Formula  Space group  expt.  Theory  Result
Ag3 Sb4 Te8  C2/m  -  r2SCAN+rVV10  crystallographic density D_x 6.97 g cm⁻³; energy relative to competing phases 45 meV/atom; crystal binding energy relative to isolated atoms 2.78 eV/atom; electronic DOS g(E_F) 0.45 per eV per atom
ordered Hf0.375Zr0.625N  R-3m  -  r2SCAN  crystallographic density D_x 9.64 g cm⁻³; energy relative to competing phases 41 meV/atom; crystal binding energy relative to isolated atoms 7.31 eV/atom; electronic DOS g(E_F) 0.30 per eV per atom
C1 Ca16 O48 Sn15  P-1  -  r2SCANh  crystallographic density D_x 5.38 g cm⁻³; energy relative to competing phases 86 meV/atom
Cd1 Gd2 Ru1  Fm-3m  -  r2SCAN  crystallographic density D_x 9.53 g cm⁻³; energy relative to competing phases 92 meV/atom; crystal binding energy relative to isolated atoms 4.10 eV/atom; electronic DOS g(E_F) 0.56 per eV per atom
beta-tantalum  P42/mnm  density = 16.326 g/cm³ (β); Ta (Im-3m): cohesive energy = 8.089 eV per atom (sublimation energy)  r2SCAN  crystallographic density D_x 16.30 g cm⁻³; energy relative to competing phases -10 meV/atom; crystal binding energy relative to isolated atoms 7.97 eV/atom; electronic DOS g(E_F) 0.69 per eV per atom
Al1 N3 Si1 Sr1  P21  Al1 N3 Si1 Sr1 (orthorhombic, Cmc21): density = 4.145 g/cm³ (calculated from X-ray cell)  r2SCAN  crystallographic density D_x 4.18 g cm⁻³; energy relative to competing phases 6 meV/atom; crystal binding energy relative to isolated atoms 5.54 eV/atom
Al35MoN36  P3m1  -  r2SCAN  crystallographic density D_x 3.40 g cm⁻³; energy relative to competing phases 51 meV/atom; crystal binding energy relative to isolated atoms 5.77 eV/atom
orthorhombic lutetium nickelate  -  -  r2SCAN+rVV10  crystallographic density D_x 9.26 g cm⁻³; energy relative to competing phases -41 meV/atom; crystal binding energy relative to isolated atoms 6.18 eV/atom
MgSb4O8  P1  -  r2SCAN  crystallographic density D_x 5.11 g cm⁻³; energy relative to competing phases 190 meV/atom; crystal binding energy relative to isolated atoms 4.20 eV/atom
ordered CdTe0.875Se0.125  F-43m  -  r2SCAN+rVV10  crystallographic density D_x 5.75 g cm⁻³; energy relative to competing phases 7 meV/atom; crystal binding energy relative to isolated atoms 2.46 eV/atom
delta-bismuth triborate  -  BiB3O6 (C2): density = 4.9 g/cm³  r2SCAN  crystallographic density D_x 6.35 g cm⁻³; energy relative to competing phases -18 meV/atom; crystal binding energy relative to isolated atoms 6.10 eV/atom
Dy1 Ni1 Si1  Pnma  -  r2SCAN  crystallographic density D_x 8.22 g cm⁻³; energy relative to competing phases -21 meV/atom; electronic DOS g(E_F) 0.58 per eV per atom